ZrZnSb2 (space group #123) / DFT (r2SCAN) / CIELAB lightness L*: 83 / color coordinate a*: -3 / CIELAB b*: 7 / C* (CIELAB color): 8
LaYAg3 (space group #63) / DFT (r2SCAN) / CIELAB lightness L*: 83 / color coordinate a*: -4 / CIELAB b*: 12 / C* (CIELAB color): 13
La2Mg2Rh4B (space group #139) / DFT (r2SCAN) / CIELAB lightness L*: 77 / color coordinate a*: -1 / CIELAB b*: 8 / C* (CIELAB color): 8
CuGe2Se4 (space group P-42m) / r2SCAN+rVV10 / CIELAB lightness L*: 58 / color coordinate a*: 0.00 / CIELAB b*: -1 / C* (CIELAB color): 1
LaYPd6 (space group #123) / DFT (r2SCAN) / CIELAB lightness L*: 76 / color coordinate a*: 0.00 / CIELAB b*: -4 / C* (CIELAB color): 4
La3Pd4Zn2 (space group #12) / DFT (r2SCAN) / CIELAB lightness L*: 76 / color coordinate a*: 3 / CIELAB b*: 9 / C* (CIELAB color): 9
VW (space group #65) / DFT (r2SCAN) / CIELAB lightness L*: 80 / color coordinate a*: 1 / CIELAB b*: 2 / C* (CIELAB color): 2
TiCo3B2 (space group P6/mmm) / DFT (r2SCAN) / CIELAB lightness L*: 79 / color coordinate a*: 1 / CIELAB b*: 3 / C* (CIELAB color): 3
Y2MgBi (space group #123) / r2SCAN+rVV10 / CIELAB lightness L*: 77 / color coordinate a*: -1 / CIELAB b*: -2 / C* (CIELAB color): 2
SrNiSi (space group #62) / DFT (r2SCAN) / CIELAB lightness L*: 72 / color coordinate a*: -1 / CIELAB b*: 7 / C* (CIELAB color): 7
Sr2AgSn5 (space group #107) / DFT (r2SCAN) / CIELAB lightness L*: 84 / color coordinate a*: -1 / CIELAB b*: 0.00 / C* (CIELAB color): 1
LaY2Al (space group P4/mmm) / DFT (r2SCAN) / CIELAB lightness L*: 79 / color coordinate a*: 1 / CIELAB b*: -5 / C* (CIELAB color): 6